First-principles data

We ran r2SCAN on the nitrogen self-interstitial adjacent to scandium on the aluminum site in wurtzite AlN (charge 0, Cs symmetry, local vibrational mode: the only one, mainly a stretch of N-N) and found that its harmonic ¹⁴N → ¹⁵N isotope shift for the defect N atom is -21.0 cm⁻¹ and its ¹⁴N → ¹⁵N isotope shift of the harmonic frequency for an N atom 1.35 Å from the defect N atom is -21.6 cm⁻¹.
We ran r2SCAN on a hafnium-site vacancy adjacent to silicon on the hafnium site in ordered Hf0.5Zr0.5O2 [#7] (polar orthorhombic phase, Hf and Zr in alternate (001) planes, charge -4, C1 symmetry, local vibrational mode: the 2nd highest of 3, mainly a stretch of O-Si) (remark: its lab check passed, but had no case like this) and found that its isotopic shift Δν in the harmonic approximation (³⁰Si relative to ²⁸Si at the Si atom of the defect) is -8.7 cm⁻¹ and its ¹⁶O → ¹⁸O isotope shift of the harmonic frequency for an O atom 1.65 Å from the defect Si atom is -22.5 cm⁻¹.
When carbon on the sulfur site in 2H-WS2 (2H polytype, at the measured lattice, charge -2, C3v symmetry, local vibrational mode: the 2nd highest of 3) is calculated with r2SCAN, the harmonic vibrational frequency shift on substituting ¹³C for the defect's ¹²C is -22.4 cm⁻¹.
When interstitial C in C [Fd-3m] (charge -2, Cs symmetry, local vibrational mode: the 2nd highest of 3 found about its light atoms) is calculated with r2SCAN (remark: the structure may be metastable in r2SCAN), the harmonic vibrational frequency shift on substituting ¹³C for the defect's ¹²C is -9.8 cm⁻¹ and the Δω_harm (¹²C→¹³C, one C at 1.33 Å from defect C) is -33.4 cm⁻¹.
We ran r2SCAN on an oxygen-site vacancy adjacent to silicon on the yttrium site in cubic Y2O3 [#206] (charge -1, C1 symmetry, local vibrational mode: the 2nd highest of 2) (remark: its lab check passed, but had no case like this) and found that its isotopic shift Δν in the harmonic approximation (³⁰Si relative to ²⁸Si at the Si atom of the defect) is -5.0 cm⁻¹.
When manganese on the gallium site adjacent to magnesium on the gallium site in wurtzite GaN [#186] (charge -1, Cs symmetry, local vibrational mode: the 3rd highest of 4, in a phonon gap) is calculated with r2SCAN (remark: its lab check passed, but had no case like this), the change in harmonic vibrational wavenumber when magnesium-26 replaces magnesium-24 in the defect center is -5.0 cm⁻¹.
We ran r2SCAN on hydrogen in an interstitial position adjacent to boron on the beryllium site in wurtzite BeO [#186] (charge 0, Cs symmetry, local vibrational mode: the highest of 3, mainly a stretch of B-H) and found that its Δω_harm (H→D at the defect) is -815.3 cm⁻¹, its H/D wavenumber ratio in the harmonic approximation on deuteration of the defect is 1.372 and its Δω_harm (¹¹B→¹⁰B at defect B) is 8.2 cm⁻¹.
When sodium on the zinc site adjacent to aluminum on the zinc site in wurtzite ZnO [#186] (charge 0, C1 symmetry, local vibrational mode: the highest of 7, mainly a stretch of O-Al) is calculated with r2SCAN (remark: its lab check passed, but had no case like this), the ¹⁶O → ¹⁸O isotope shift of the harmonic frequency for an O atom 1.75 Å from the defect Al atom is -24.9 cm⁻¹.
When silicon on the gallium site adjacent to lithium on the gallium site in beta-Ga2O3 [#12] (charge 0, at a 4-fold site of Ga, C1 symmetry, local vibrational mode: the 3rd highest of 3, mainly a stretch of O-Si) is calculated with r2SCAN (remark: its lab check passed, but had no case like this; may lie within the host's longitudinal optical band), the isotopic shift Δν in the harmonic approximation (³⁰Si relative to ²⁸Si at the Si atom of the defect) is -6.6 cm⁻¹.
We ran r2SCAN on phosphorus on the silicon site adjacent to carbon on the silicon site in zinc-blende SiC (3C polytype, charge +1, Cs symmetry, local vibrational mode: the 6th highest of 6, mainly a stretch of C-C, in a phonon gap) (remark: its lab check passed, but had no case like this) and found that its harmonic vibrational frequency shift on substituting ¹³C for the defect's ¹²C is -2.5 cm⁻¹ and its Δω_harm (¹²C→¹³C, one C at 1.69 Å from defect C) is -14.7 cm⁻¹.
When a vacancy of Te next to interstitial H in zinc-blende CdTe [F-43m] (charge +1, C2v symmetry, local vibrational mode: the 2nd highest of 3, a bend or wag of H across its bonds to Cd and Cd) is calculated with r2SCAN, the Δω_harm (H→D at the defect) is -190.7 cm⁻¹ and the H/D wavenumber ratio in the harmonic approximation on deuteration of the defect is 1.406.